Calculated properties

Crystal, Space group, System, Method, Remark, Result
Ge_2Si≡Ge• defect near the interface of SiO2 on unstrained Si0.25Ge0.75(001), -, "0.5 Å into the Si0.25Ge0.75 from interface 2, total charge 0, reaction: Ge-H → bare Ge + H in a nearby bond", r2SCAN meta-GGA, one path at one site in one model; the same calculation in HSE06 missed its lab check, reaction energy 1.33 eV
"Al- and Mo-codoped o-Hf0.5Zr0.5O2 (Pca2₁), Al at 12.5% and Mo at 6.25% of the cation sublattice", -, "stress-free, one quasi-random Hf13Zr13Al4Mo2O64 cell, uniform polarization reversal with oxygen crossing the cation planes, through Pbcm", DFT-LDA, not checked against measurements, "polarization reversal barrier 144.8 meV per formula unit; ΔE between final and initial polarization states, E_final − E_initial, with dopants kept on their original sites -1.7 meV per formula unit; spontaneous polarization P_s (half the switched charge along c) 79.8 μC cm⁻²"
ordered Hf0.5Zr0.5O2, Pc, "oxygen vacancy defect paired with strontium on the hafnium site, polar orthorhombic phase, Hf and Zr in alternate (001) planes, charge +1, spin 1/2, on the O site with 2 Hf and 1 Zr at a mean 2.11 Å, about C1 symmetry, nucleus: O with 2 Zr at 2.07 to 2.09 Å, 1 O at 2.20 Å, 1 Sr at 2.65 Å and 1 Hf at 2.83 Å, with the most spin", HSE06 hybrid DFT, this charge is never the stable one, "Fermi contact hyperfine coupling a_iso of ¹⁷O -52.2 MHz; axial component of the ¹⁷O hyperfine tensor, (A∥ − A_iso)/2 -77.2 MHz; nuclear quadrupole coupling constant of ¹⁷O -8.31 MHz; η_EFG 0.30; net unpaired spin inside the atomic Voronoi polyhedron 0.487 electrons; s-orbital spin population in the atom's PAW sphere 0.010 electrons"
beta-Si3N4, P63/m, "Hf on Si's site next to Mg on Si's site, in its lowest form at each charge", r2SCAN meta-GGA, not checked against measurements, "defect relaxation volume for q = 0 18.4 Å^3; biaxial strain coefficient of the formation energy, (001) plane, tensile strain positive, charge state q = 0 -621 meV/%; strain derivative of the defect formation energy for uniaxial stress along [100] (tensile strain positive), charge state 0, minimum over defect orientations -311 meV/%; rate of change of the formation energy with uniaxial-stress tensile strain along [100], q = 0, highest value over orientations -111 meV/%"
amorphous Ga-Zn oxide (Ga:Zn = 1:2), -, "O atom (bonded to 1 Ga and 3 Zn; 3.48 Å from the defect) at an O vacancy holding two H (charge 0; as two H on metals; the missing O was bonded to 1 Ga and 3 Zn; nearest metals Zn at 2.0 Å, Ga at 2.2 Å, Zn at 2.3 Å, Zn at 2.3 Å and Ga at 3.3 Å)", r2SCAN meta-GGA, not checked against measurements; a learned potential made the glass; with the core hole its sign may differ, "ΔE_B(O 1s, initial state) with respect to the pristine-film O average -0.67 eV; initial-state ΔBE(O 1s) vs. the same atom without the defect -0.01 eV"
RhCl(PF3)2 adsorbed on Rh(211) precovered with 5.6 Al per nm², -, 1.78 nm² cell, rev-vdW-DF2, an adsorbed state may be short-lived; it may split as it lands, sum of net atomic Bader charges over the adsorbate -1.23 e; ΔΦ (after minus before adsorption) 0.23 eV; largest harmonic frequency of the adsorbed species 832 cm^-1
4H-SiC, P6_3mc, "scandium on the silicon site paired with fluorine on the carbon site, 4H polytype, charge -1, C1 symmetry, atom: the defect's F, with 1 Si and 1 Sc as neighbours", PBEsol at r2SCAN's lattice, -, highest single-atom vibrational wavenumber with all other atoms frozen 672 cm^-1
gaseous MnCp(CO)(OH2)⁺, -, "sextet, cation of: aqua(carbonyl)(cyclopentadienyl)manganese", ωB97X-D3(BJ), -, net atomic charge of manganese in the Hirshfeld scheme 0.45 e; Hirshfeld charge on the Cp ligand 0.04 e; Hirshfeld partial charge on the carbonyl (CO) ligand 0.24 e; stockholder charge on the water ligand 0.27 e; net Hirshfeld spin population at the Mn site 4.53; Hirshfeld spin density on the cyclopentadienyl ligand 0.31
the reaction Hf(N(CH3)2)4(NH3)* → Hf(N(CH3)2)4* + NH3* on Hf/N-terminated HfN(100), -, -, harmonic transition-state theory on optB88-vdW//rev-vdW-DF2, the same calculation in rev-vdW-DF2 missed its lab check on barriers, "log10 of the forward rate constant in s⁻¹ at 200 °C 10.6; log10 of the forward rate constant in s⁻¹ at 300 °C 11.2; log10 of the forward rate constant in s⁻¹ at 400 °C 11.7; log10 k_b (s⁻¹ per site, unit coverages) at 300 °C 2.2"
"In-Ga-Zn oxide (amorphous, 1:3:6 metal atomic ratio)", -, "Ga atom (bonded to 5 O; 3.55 Å from the defect) at interstitial H (charge -1; as H on metal; nearest metals Zn at 1.6 Å, Zn at 1.8 Å, Zn at 2.6 Å, Ga at 2.9 Å and Ga at 3.4 Å)", HSE06 on r2SCAN geometries, "such values missed their lab check; a learned potential made the glass; usually not the lowest form at this charge; includes a lasting rearrangement of the glass; the sign means little, as η is near 1", quadrupole interaction constant C_Q of the ⁷¹Ga nucleus 11.7 MHz
Cl ingress at the Al-terminated (110) face of Al3Ti, -, "1.4 Cl atoms/nm², from its most stable site on the surface to that 2.15 to 5 Å deep", r2SCAN+rVV10 + harmonic transition-state theory on rescaled rev-vdW-DF2 geometries and vibrations, not checked against measurements; the saddle leads to a state with a displaced host atom, decimal logarithm of the rate constant k in reciprocal seconds at 200 °C -52.5; decimal logarithm of the rate constant k in reciprocal seconds at 300 °C -41.3; decimal logarithm of the rate constant k in reciprocal seconds at 400 °C -33.5
Ge dangling bond (backed by three O) with added O near the interface of GeO2 on Ge(001), -, 3.6 Å into the amorphous GeO2 from interface 2, r2SCAN meta-GGA, one site in one model; shallow levels aren't counted; a lower structure may be missing; the passivant also bonds to other atoms; its rebonding leaves an atom further out short of a bond, equilibrium trap charge state with E_F at E_v of Ge 1 e; equilibrium charge state at E_F = E_C in Ge -1 e
clean Pt(111) single-crystal surface, -, "ordered monolayer of the phosphonic acid C12H27O3P (R-PO(OH)2 → RPO3H* + ½ H2, R = dodecyl), 5 molecules per nm², 1 per cell", rev-vdW-DF2, includes a rearrangement of the surface, number of tail bonds in the gauche conformation 0 per cell; avg. no. of bonds to substrate 2 per molecule; average O–Pt bond length (molecule–surface) 2.17 Å
"Si-doped InGaZnO4 (R3m, 4% of Ga sites, 4.9×10²⁰ cm⁻³)", -, "crystal with Ga and Zn in separate layers, periodic array of neutral dopants, at the undoped r2SCAN lattice, no spin-orbit coupling", TASK on r2SCAN geometries, the same calculation in HSE06 missed its lab check, Fermi level position with respect to the valence band edge (E_F − E_v) 3.363 eV; upward shift of the absorption onset energy 0.701 eV; optical effective mass of the conduction electrons 0.368 m_e; unscreened plasma frequency 1.36 eV
amorphous In-Ga oxide (In:Ga = 2:1), -, "In atom (bonded to 6 O; 3.26 Å from the defect) at interstitial H (charge +1; as a hydroxyl; nearest metals In at 2.5 Å, In at 2.7 Å, In at 2.7 Å, In at 2.8 Å and In at 2.9 Å)", HSE06 on r2SCAN geometries, "such values missed their lab check, which had only other elements; a learned potential made the glass", indium-115 quadrupolar coupling C_Q 220 MHz
"sliding parallel MoGe2N4 bilayer, from AbBcBbA BcCaCcB to AbBcBbA CaAbAaC stacking", -, "sites lettered from the bottom, anions in capitals", r2SCAN+rVV10, not checked against measurements, 2D stiffness coefficient C11 of a single layer 478.3 N/m; 2D stiffness coefficient C12 of a single layer 152.6 N/m
baddeleyite-type HfO2, -, "palladium on the hafnium site, charge -3, spin 1/2, about C1 symmetry, nucleus: O with 4 Hf at 2.08 to 2.32 Å, 4.56 Å from the atom with the most spin", PBEsol on HSE06 geometries, -, "Fermi contact hyperfine coupling a_iso of ¹⁷O -4.59 MHz; axial component of the ¹⁷O hyperfine tensor, (A∥ − A_iso)/2 -1.24 MHz; nuclear quadrupole coupling constant of ¹⁷O -0.67 MHz; net unpaired spin inside the atomic Voronoi polyhedron 0.009 electrons"
"O-deficient site (V_O) with 2 F added, close to the a-SiO2/a-InGaZnO4 interface", -, 1.3 Å into the amorphous InGaZnO4 from interface 1, r2SCAN meta-GGA, one site in one model; a lower structure may be missing; its depth differs with its charge; not checked against measurements, "binding energy (positive if bound) relative to 2 separate atoms of interstitial F 5.1 Å into the amorphous InGaZnO4, Fermi level at the VBM of amorphous InGaZnO4 2.12 eV"
the reaction N2H4* → 2 NH2* on Ir(111) precovered with 1.2 (EtCp) per nm², -, 1.61 nm² cell, RPBE//rev-vdW-DF2, -, "forward barrier E_a,fwd, referenced to the adsorbed reactant 0.42 eV; activation barrier for the back reaction starting from separately adsorbed products 1.26 eV"
Ti, P63/mmc, "cleavage on the (11-20) plane, cut between atomic planes 1.47 Å apart", RPBE on rescaled r2SCAN geometries, "not checked against measurements; a lower magnetic state may have been missed; in r2SCAN the structure is unstable, or nearly so, even before it's strained", ideal work of separation to form two surfaces relaxed with (1×1) periodicity 3.50 J/m2; sum of the unrelaxed surface energies of the two cleavage faces (γ_1 + γ_2) 3.79 J/m2
orthorhombic Sb2Se3, Pnma, interstitial potassium, r2SCAN+rVV10, this charge state isn't settled, nearest-neighbor K-Se distance (charge state -1) 3.01 Å
ZnF2(110) + 1 ZnF2 unit, -, "ligand transfer F* + AlCl(CH3)2 → CH3* + AlFCl(CH3), which hands CH3 to the added Zn atom (originally bonded to 5 F), 1.65 nm² cell", RPBE//r2SCAN+rVV10, not checked against measurements, energy of adsorption before the reaction step (negative if bound) -1.10 eV
amorphous In-Zn-O with In:Zn = 1:1, -, "In atom (with a share of the trapped electrons; neighbours O at 2.13, 2.14, 2.19 and 2.33 Å; nearest metal In at 2.92 Å; 2.01 Å from the defect) at an O vacancy (charge 0; the missing O was bonded to 4 In; nearest metals In at 1.4 Å, In at 2.0 Å, In at 2.4 Å, In at 2.5 Å and Zn at 3.3 Å)", r2SCAN meta-GGA, not checked against measurements; a learned potential made the glass; with the core hole its sign may differ, "ΔE_B(In 1s, initial state) with respect to the pristine-film In average 0.50 eV; initial-state ΔBE(In 1s) vs. the same atom without the defect 0.37 eV"
α-cristobalite SiO2(101) surface with 4.9 single silanol groups/nm², -, "reaction O-H* + SiH3Me → O-SiH2Me* + H2 (first ligand exchange), 1.63 nm² cell", transition-state theory on HSE06-D3(BJ)//r2SCAN+rVV10 with a CCSD(T) cluster correction, r2SCAN+rVV10 missed its lab check on barriers, log10 of the barrier-crossing rate in s⁻¹ per vacant site from the gas phase at 100 °C and 1 Torr -17.8; log10 of the barrier-crossing rate in s⁻¹ per vacant site from the gas phase at 200 °C and 1 Torr -13.7; log10 of the barrier-crossing rate in s⁻¹ per vacant site from the gas phase at 300 °C and 1 Torr -11.1; log10 of the barrier-crossing rate in s⁻¹ per vacant site from the gas phase at 400 °C and 1 Torr -9.2; log10 of the rate constant (s⁻¹) for reaction from the adsorbed state at 100 °C -12.0; log10 of the rate constant (s⁻¹) for reaction from the adsorbed state at 200 °C -7.2
"In-Ga-Zn oxide (amorphous, 3:1:1 metal atomic ratio)", -, "Ga atom (bonded to 4 O; to 5 O without the defect; 2.44 Å from the defect) at interstitial H (charge -1; as H on metal; nearest metals In at 1.7 Å, Ga at 2.4 Å, Ga at 2.9 Å, In at 2.9 Å and In at 3.2 Å)", HSE06 on r2SCAN geometries, such values missed their lab check; a learned potential made the glass; usually not the lowest form at this charge, quadrupole interaction constant C_Q of the ⁷¹Ga nucleus 30.0 MHz
I transfer from adsorbed SiH3I to the Si/Ti-terminated C54-TiSi2(131) surface (unit cell with a < b < c) to give SiH3* and I*, -, -, r2SCAN+rVV10//rev-vdW-DF2, not checked against measurements, "reaction energy relative to isolated adsorbed species, without coadsorbate interactions -1.26 eV"
C, Fd-3m, "vacancy paired with a sulfur substitutional, charge -1, spin 1/2, about D3d symmetry, nucleus: C with 4 C at 1.54 to 1.56 Å, 4.42 Å from the atom with the most spin, mean of 6 alike", HSE06 hybrid DFT, -, A(¹³C) principal value (smallest in magnitude) 6.50 MHz; middle principal component of the carbon-13 HFC tensor (ordered by magnitude) 6.69 MHz; ¹³C hyperfine tensor eigenvalue with the largest absolute value 9.83 MHz; core polarisation term of the ¹³C isotropic HFCC -0.81 MHz
pristine GaN(10-10), -, "ordered monolayer of the phosphonic acid C4H11O3P (R-PO(OH)2 → RPO3H* + H*, R = butyl, H* on a surface anion), 2.43 molecules per nm², 2 per cell", optB88-vdW on rev-vdW-DF2 geometries, "this kind of calculation missed its lab check; such changes were mostly too negative; protons moved, so the layer isn't quite the equation's product", WF shift vs. uncoated substrate (flat-band vacuum-level step) 0.52 eV
diamond cubic Si, Fd-3m, "interstitial lithium paired with a gold substitutional, net spin 1 μB at charge -1 and 0 μB at charge -2", HSE06 hybrid DFT, -, mass-weighted displacement ΔQ between charge states -1 and -2 1.67 amu^½ Å; maximum atomic displacement between charge states -1 and -2 0.09 Å
"post-reactive complex for VOCl3 + Al(C2H5)3 → VO(C2H5)Cl2 + Al(C2H5)2Cl (ligand exchange, gas phase)", -, singlet, r2SCAN-D4//ωB97X-D3(BJ), not checked against measurements, 298 K enthalpy referenced to the isolated reactants -143.5 kJ/mol
interstitial C near the interface of HfO2/SiO2 on Si(001) (model 2), -, "0.1 Å into the amorphous SiO2 from interface 3, the second interface of SiO2 with HfO2, bonded to 2 O + 1 Si at charge +2, bonded to 1 Hf + 1 O + 1 Si at charge -1", HISS, one site in one model; shallow levels aren't counted; includes a wider rearrangement of the stack, equilibrium trap charge state with E_F at E_v of Si 2 e; equilibrium charge state at E_F = E_C in Si -1 e
"the aqueous cleavage of the Si-H bond of Si(OH)-H on an edge of a ten-atom cage cut from silicon and capped with H, as on a (100) face (a cluster model of silicon) by HF2⁻ with NH4⁺", -, "3 further explicit waters, etchant at 1 mol/L, its parts already together, direct path with no adduct", LC-ωPBE-D3(BJ)/SMD//B3LYP-D4, this method missed its lab check, ΔG_RC relative to isolated reactants (T = 25 °C) 22.4 kJ/mol; G(TS) − ΣG(isolated reactants) at 25 °C for Si–F formation and Si–H scission with transfer of 2 H 95.3 kJ/mol; ΔG of the product complex vs. separated reactants (25 °C) -58.6 kJ/mol